Calculated properties

DFT-r2SCAN run on amorphous In-Ga-Zn oxide (In:Ga:Zn = 1:3:6), 13 O atoms (those within 4 Å of the defect) at an O vacancy holding one H (charge +1; as H on metal; the missing O was bonded to 1 In and 2 Zn; nearest metals Zn at 1.9 Å, In at 2.1 Å, Zn at 2.4 Å, Zn at 3.0 Å and Zn at 3.0 Å) (remark: not checked against measurements; a learned potential made the glass; without the cell's charged background, about 0.2 eV higher per unit of positive charge) finished: mean O 1s ΔBE (initial state, same atoms, defective minus defect-free) = 0.20 eV